Within r²SCAN, an O atom (bonded to 2 In and 2 Zn; 3.28 Å from the defect) at interstitial H (charge +1; as a hydroxyl; nearest metals Ga at 2.4 Å, Zn at 2.5 Å, Zn at 2.6 Å, In at 2.9 Å and Zn at 2.9 Å) in a-InGaZnO4 obtained at a quenching rate of 270 K ps⁻¹ (remark: not checked against measurements; a learned potential made the glass; includes a lasting rearrangement of the glass; without the cell's charged background, about 0.2 eV higher per unit of positive charge; with the core hole its sign may differ) is found to have an initial-state ΔBE(O 1s) vs. the O mean in the defect-free film of 0.43 eV and an initial-state O 1s core-level binding energy shift relative to the same atom in the defect-free structure of 0.21 eV.